SrHg2In2 (I4/mmm), r2SCAN structure by LAK → ballistic conductance per area (across the (001) plane) 0.394 ×10¹⁵ S/m², ballistic conductance per area (across the (100) plane) 0.528 ×10¹⁵ S/m², ballistic conductance per area (across the (110) plane) 0.515 ×10¹⁵ S/m², ballistic conductance per area (across the (101) plane) 0.531 ×10¹⁵ S/m², ballistic conductance per area (across the (111) plane) 0.515 ×10¹⁵ S/m²
Zr9Ni11 (I4/m), r2SCAN structure by r2SCAN with spin–orbit coupling → ballistic conductance per area (across the (001) plane) 0.282 ×10¹⁵ S/m², ballistic conductance per area (across the (100) plane) 0.293 ×10¹⁵ S/m², ballistic conductance per area (across the (110) plane) 0.291 ×10¹⁵ S/m², ballistic conductance per area (across the (101) plane) 0.288 ×10¹⁵ S/m², ballistic conductance per area (across the (111) plane) 0.288 ×10¹⁵ S/m²
gaseous CdI, name: cadmium monoiodide by ωB97M-V without VV10//ωB97X-D3(BJ) (remark: not checked against measurements) → mean static electronic polarizability 12.2 Å³
bare Ru(0001), O atom (bonded to C and Hf) of intact adsorbed Hf(OMe)4, coverage 0.99 per nm² by PBEsol ΔSCF on r2SCAN+rVV10 geometries (remark: not checked against measurements; the hole is probably overscreened in this small cell) → core-level O 1s binding-energy shift (relative to O bonded to C and Hf in gaseous Hf(OMe)4, after adding the adsorbate-free surface's work function) -0.43 eV
gaseous MoMe, name: methylmolybdenum by ωB97M-V//ωB97X-D3(BJ) → Mo 5s share of the extra electron's orbital in the relaxed anion 82 %, Mo 4d share of the extra electron's orbital in the relaxed anion 5 %, share of the extra electron's orbital in the relaxed anion that lies outside the free atoms' occupied shells 12 %, root-mean-square radius of the extra electron's orbital in the relaxed anion 3.0 Å
wurtzite Al0.67Sc0.33N with Ga on 8.33% of the cation sites, (0001) film at -3% biaxial strain, one quasi-random Al28Sc16Ga4N48 cell by r2SCAN+rVV10 → density 3.721 g/cm³, effective polar phonon frequency (perpendicular to c) 628 cm-1, effective polar phonon frequency (along c) 551 cm-1
a shorted capacitor of tetragonal (P4mm) BaTiO3 (001) between Ir(001) electrodes, 16 cation planes thick, ending in TiO2 below and BaO above, fcc Ir strained to fit the film, abrupt single-domain model, polarized away from the top interface by r2SCAN+rVV10 (remark: the same calculation in HSE06 missed its lab check; carriers spilled into the film in r2SCAN+rVV10, so barriers and fields reflect a pinned band edge, not the interface) → electron barrier (interface that the polarization points away from) -0.07 eV, electron barrier (interface that the polarization points toward) -0.23 eV, hole barrier (interface that the polarization points away from) 2.29 eV, hole barrier (interface that the polarization points toward) 2.44 eV
gas-phase dissociation iPr-fmd⁻ → (CH3)2CHNCHN⁻ + iPr, parent molecule: the neutral radical of the N,N'-diisopropylformamidinato ligand by ωB97M-V//ωB97X-D3(BJ) (remark: not checked against measurements) → dissociation energy at 0 K 3.30 eV